Simulation summary

Crystal  Space group  Case  Method  Remark  Result
trigonal Zn3Ga3Si2TaO14  No. 150  -  MACE-MPA-0 (machine-learned potential)  without LO-TO splitting  maximum zone-center phonon frequency (no LO-TO splitting) 972 cm-1
orthorhombic TiMoCr2N4  No. 25  at 4.5 GPa  PBEsol+DMFT  -  largest long-lived d-shell local moment in the paramagnetic state 2.690 μ_B; largest instantaneous d-shell moment m_inst 2.950 μ_B
tetragonal Zr5TaGe4  No. 83  -  r2SCAN  -  E_f -0.84 eV/atom
HfBr2I2  Cmmm  on the lattice of PtBr2I2  r2SCAN+D3(BJ)  -  nearest-neighbor distance averaged over all atoms 2.631 Å; average distance from the Hf site to its 6 nearest neighbors 2.725 Å
rhombohedral CdSnO3  No. 167  -  LAK  -  average electron effective mass 0.20 m₀
cubic IrGe2  No. 225  -  LAK  -  electronic density of states near the Fermi level (within about 0.2 eV) 0.405 states/eV per atom; avg. Fermi velocity vF 7.512 10⁵ m/s
orthorhombic Zr2Ti2Au  No. 65  -  r2SCAN  -  bulk modulus K 112 GPa
cubic FeIr3  No. 221  biaxial ε∥ = +0.75%, (111) plane  MACE-MPA-0 (machine-learned potential)  -  E(ε) − E(0) 3.230 meV atom⁻¹; average of the two in-plane principal stresses (tension taken as positive) 4.815 GPa
rhombohedral LuAlO3  No. 160  at the lattice parameters of BiAlO3  rSCAN  -  hole effective mass (harmonic mean over directions) 1.036 m₀; median optical transition energy 9.347 eV
tetragonal USbTe  No. 139  -  PBEsol  -  density ρ 10.19 g/cm³; nearest-neighbor distance averaged over all atoms 3.104 Å; unit-cell edge length a 4.266 Å; cell length c 17.46 Å; average distance from the Sb site to its 8 nearest neighbors 3.088 Å
TiMnFePt  Pmmm  +1.2% uniaxial strain along [001]  AM05  -  electronic density of states near the Fermi level (within about 0.2 eV) 0.727 states/eV per atom; avg. Fermi velocity vF 2.685 10⁵ m/s; spin polarisation near the Fermi level -23.50 %; maximum spin magnetic moment on a single atom 2.983 μ_B
cubic EuMg2La  No. 225  -  PBEsol  -  E_f -0.09 eV/atom
tetragonal ScPb2TaO6  No. 87  at 6 GPa  AM05  -  calculated minimum vertical band gap 2.378 eV
Ta5Cu  C2/m  -  SOGGA11  -  electronic density of states near the Fermi level (within about 0.2 eV) 0.816 states/eV per atom
Mg3HfTi2Pd6  Cmmm  -  r2SCAN  -  E_f -0.65 eV/atom
rhombohedral GeSb2Te4  No. 166  biaxial ε∥ = +1.5%, (0001) plane  PET-OMat-S (machine-learned potential)  -  E(ε) − E(0) 1.484 meV atom⁻¹; average of the two in-plane principal stresses (tension taken as positive) 0.579 GPa
monoclinic LuC2  No. 15  -  HSE12s  -  volume 13.1 Å³/atom
monoclinic PtPdSi2  No. 11  -  optB88-vdW  -  volume 15.5 Å³/atom
hexagonal InB2  No. 191  -  r2SCAN  -  volume 11.7 Å³/atom
rhombohedral Pb4N2BrI  No. 166  -  r2SCAN  -  volume 24.9 Å³/atom
tetragonal HfZr3O8  No. 89  -  DD-PBE0+SOC  -  calculated bandgap 5.75 eV
tetragonal Ba2SrRuS6  No. 87  at 4.5 GPa  PET-OMat-S (machine-learned potential)  -  volume 23.6 Å³/atom
trigonal Ag2TiF6  No. 162  -  r2SCAN  -  E_f -2.61 eV/atom
monoclinic KLiTeBr4Cl2  No. 5  -  PBEsol  -  lowest zone-centre optic mode frequency (negative when imaginary) 31.67 cm-1